Computed values

We ran PBEsol on r2SCAN+rVV10 geometries on rutile TiO2 with 1 Lu for Ti and 1 F for O in 16 formula units (lowest arrangement found, stress-free, space group Cm, the ideal rutile cell's axes a ≤ b) (remark: not checked against measurements; the rutile cell can't hold a distortion that may lower it) and found that its average Born effective charge of O along the a axis is -3.00 e, its average O Born charge Z* parallel to b is -3.00 e, its average Born effective charge of O along the c axis is -3.68 e, its average Born effective charge of F along the a axis is -1.74 e, its average F Born charge Z* parallel to b is -1.74 e and its average Born effective charge of F along the c axis is -1.84 e.